First-principles data

- Cs3HF2 (P-3m1, no. 164): r2SCAN+rVV10 electron DOS mass mde 0.57 mₑ, CB effective density of states at 300 K 1.1e+19 per cm³, E_CB2 − E_CB1 0.77 eV, hole effective mass mp* 16 mₑ, m*_DOS,h 16 mₑ, hole effective density of states (Nv) at 300 K 1.6e+21 per cm³
- RbNaPtP2 (rubidium sodium platinum phosphide) (Cmcm, no. 63): DFT (r2SCAN) electron DOS mass mde 0.34 mₑ, CB effective density of states at 300 K 4.9e+18 per cm³, E_CB2 − E_CB1 0.81 eV, hole effective mass mp* 0.46 mₑ, m*_DOS,h 1.7 mₑ, hole effective density of states (Nv) at 300 K 5.4e+19 per cm³